When a Si atom (in SiH2; bonded to 2 H, and to O and Si of the surface) of reacted SiH2 (turned into H3OSi (with OH from the slab, on Si)) on (OH + H)/Si(100)-(2×1) (one pair per dimer, all OH on one side of the row) (coverage 0.85 × 10¹⁴ cm⁻²) is calculated with r2SCAN+rVV10 (remark: the surface is metastable, as it has a lower form; other products may be lower), the silicon–hydrogen bond length is 1.49 Å, the distance from adsorbate Si to the bonded surface O atom is 1.63 Å, the Si–Si bond length to the surface is 2.34 Å and the z − z(top heavy atom of the adsorbate-free surface) is 0.6 Å.